{"formula": "Ag2CaP2", "sg": "I4/mmm, #139", "case": "neutral Ca on the Ag site, 25-atom simulation cell", "xc": "DFT (PBE)", "near-Fermi-level density of states (DOS, window half-width ≈ 0.4 eV) [states/eV per atom]": 0.350}
{"formula": "SnCdSeTe", "sg": "R3m, #160", "xc": "DFT (PBEsol)", "near-Fermi-level density of states (DOS, window half-width ≈ 0.2 eV) [states/eV per atom]": 0.190, "average Fermi velocity [10⁵ m/s]": 5.367}
{"formula": "cobalt blue (Al2CoO4)", "case": "neutral Al vacancy, 28-atom simulation cell", "xc": "AM05", "remark": "doubtful", "M_tot per cell [Bohr magnetons]": 0.001, "largest local magnetic moment (spin contribution) [Bohr magnetons]": 2.798}
{"formula": "Ga3Ti2Hf3", "sg": "P63/mcm, #193", "case": "neutral Ti vacancy, 32 atoms per supercell, pure elements as reference", "xc": "SevenNet-l3i5 (machine-learned potential)", "defect formation energy [eV]": 2.15}